an isolated pair of neutral Li and Mo atoms, lowest electronic state found, relative to the separate atoms by scalar-relativistic LDA (remark: not checked against measurements) → interaction energy (2.4 Å apart) -1.208 eV
an isolated pair of neutral Kr and Xe atoms, lowest electronic state found, relative to the separate atoms by scalar-relativistic r²SCAN (remark: this method missed its lab check on noble gases' repulsion below 80 eV) → interaction energy (2.2 Å apart) 6.924 eV, interaction energy (2.4 Å apart) 3.880 eV, interaction energy (2.6 Å apart) 2.130 eV, interaction energy (2.8 Å apart) 1.141 eV, interaction energy (3 Å apart) 0.591 eV, interaction energy (3.25 Å apart) 0.244 eV
isolated neutral Ne–Te atom pair, lowest state found, referenced to the free atoms by scalar-relativistic LDA (remark: not checked against measurements) → interaction energy (3 Å apart) -0.018 eV, interaction energy (3.25 Å apart) -0.032 eV
an isolated pair of neutral B and Ca atoms, lowest electronic state found, relative to the separate atoms by scalar-relativistic r²SCAN (remark: not checked against measurements) → interaction energy (1.4 Å apart) 4.987 eV, interaction energy (1.5 Å apart) 3.338 eV, interaction energy (1.6 Å apart) 2.133 eV, interaction energy (1.8 Å apart) 0.067 eV, interaction energy (2 Å apart) -1.092 eV, interaction energy (2.2 Å apart) -1.530 eV
isolated neutral He–Na atom pair, lowest state found, referenced to the free atoms by scalar-relativistic PBE0 (remark: not checked against measurements) → interaction energy (0.25 Å apart) 359.9 eV, interaction energy (0.3 Å apart) 243.1 eV, interaction energy (0.35 Å apart) 173.2 eV, interaction energy (0.4 Å apart) 129.6 eV, interaction energy (0.45 Å apart) 101.4 eV, interaction energy (0.5 Å apart) 81.96 eV
isolated neutral Sr–Ag atom pair, lowest state found, referenced to the free atoms by scalar-relativistic ωB97M-V (remark: not checked against measurements) → interaction energy (1.3 Å apart) 54.86 eV, interaction energy (1.4 Å apart) 36.49 eV, interaction energy (1.5 Å apart) 24.48 eV, interaction energy (1.6 Å apart) 16.45 eV, interaction energy (1.8 Å apart) 7.436 eV, interaction energy (2 Å apart) 3.217 eV
an isolated pair of neutral C and Ru atoms, lowest electronic state found, relative to the separate atoms by scalar-relativistic r²SCAN (remark: not checked against measurements) → interaction energy (0.15 Å apart) 8712.1 eV, interaction energy (0.2 Å apart) 5136.0 eV, interaction energy (0.25 Å apart) 3266.0 eV, interaction energy (0.3 Å apart) 2144.6 eV, interaction energy (0.35 Å apart) 1454.7 eV, interaction energy (0.4 Å apart) 1019.8 eV
an isolated pair of neutral K and Ca atoms, lowest electronic state found, relative to the separate atoms by scalar-relativistic LDA (remark: not checked against measurements) → interaction energy (0.2 Å apart) 7424.9 eV, interaction energy (0.25 Å apart) 4785.7 eV, interaction energy (0.3 Å apart) 3177.7 eV, interaction energy (0.35 Å apart) 2177.7 eV, interaction energy (0.4 Å apart) 1550.7 eV, interaction energy (0.45 Å apart) 1138.5 eV
isolated neutral F–Ar atom pair, lowest state found, referenced to the free atoms by scalar-relativistic LDA (remark: not checked against measurements) → interaction energy (2.4 Å apart) -0.477 eV
isolated neutral Cu–Kr atom pair, lowest state found, referenced to the free atoms by scalar-relativistic MP2 (remark: not checked against measurements) → interaction energy (1.4 Å apart) 17.89 eV, interaction energy (1.5 Å apart) 11.31 eV, interaction energy (1.6 Å apart) 7.101 eV, interaction energy (1.8 Å apart) 2.776 eV, interaction energy (2 Å apart) 1.135 eV, interaction energy (2.2 Å apart) 0.527 eV
isolated neutral S–Bi atom pair, lowest state found, referenced to the free atoms by scalar-relativistic r²SCAN (remark: not checked against measurements) → interaction energy (0.7 Å apart) 662.1 eV, interaction energy (0.8 Å apart) 404.4 eV, interaction energy (0.9 Å apart) 254.3 eV
isolated neutral He–Zr atom pair, lowest state found, referenced to the free atoms by scalar-relativistic CCSD(T) (remark: not checked against measurements) → interaction energy (0.3 Å apart) 726.3 eV, interaction energy (0.35 Å apart) 524.2 eV, interaction energy (0.4 Å apart) 384.6 eV, interaction energy (0.45 Å apart) 284.9 eV, interaction energy (0.5 Å apart) 212.9 eV, interaction energy (0.6 Å apart) 123.4 eV
isolated neutral As–Pd atom pair, lowest state found, referenced to the free atoms by scalar-relativistic r²SCAN (remark: not checked against measurements) → interaction energy (1.3 Å apart) 38.14 eV, interaction energy (1.4 Å apart) 22.70 eV, interaction energy (1.5 Å apart) 12.99 eV, interaction energy (1.6 Å apart) 6.787 eV, interaction energy (1.8 Å apart) 0.491 eV, interaction energy (2 Å apart) -1.723 eV
isolated neutral N–Lu atom pair, lowest state found, referenced to the free atoms by scalar-relativistic PBE0 (remark: not checked against measurements) → interaction energy (1.1 Å apart) 22.32 eV, interaction energy (1.2 Å apart) 11.69 eV, interaction energy (1.3 Å apart) 5.277 eV, interaction energy (1.4 Å apart) 1.331 eV, interaction energy (1.5 Å apart) -1.111 eV, interaction energy (1.6 Å apart) -2.580 eV
isolated neutral Cr–Nb atom pair, lowest state found, referenced to the free atoms by scalar-relativistic LDA (remark: not checked against measurements) → interaction energy (2 Å apart) -4.113 eV
an isolated pair of neutral Sb and Ba atoms, lowest electronic state found, relative to the separate atoms by scalar-relativistic PBE0 (remark: not checked against measurements) → interaction energy (0.8 Å apart) 785.3 eV, interaction energy (0.9 Å apart) 502.7 eV, interaction energy (1 Å apart) 326.2 eV, interaction energy (1.1 Å apart) 218.2 eV, interaction energy (1.2 Å apart) 149.8 eV, interaction energy (1.3 Å apart) 104.7 eV